First-principles data

Fd-3m MgAl2O4(110)/P-4m2 AlInAs2(112) [zincblende (110)] heterojunction; r²SCAN+rVV10 with HSE06 band edges; valence-band edge of MgAl2O4 above that of AlInAs2 -3.82 eV; conduction-band edge of MgAl2O4 above that of AlInAs2 2.05 eV
Pm-3m HfRu(111)/Pnma Sb2Se3(100); r²SCAN+rVV10 (remark: this method failed a lab check: work of separation); interface separation energy 2.67 J/m²